First-principles data

With PET-MAD-S 1.6 (machine-learned potential), we obtain for rhombohedral Ga5N4Sb (R3m, No. 160) a lowest zone-centre optic mode frequency (negative when imaginary) of 37.89 cm-1.